DFT results

According to DFT-LDA, F on the N site (FN) in pyrite-type GeN2 (site fraction 1/16) (remark: doubtful: it includes the strain energy of another functional's geometry) has a ΔE_sub of -0.5 eV.
At the DFT (PBEsol) level, a neutral Ti monovacancy (VTi) (11-fold site) in Ti5Ge3 (space group Fmmm) (32-atom host supercell) shows an electronic density of states near the Fermi level (within about 0.4 eV) of 1.038 states/eV per atom.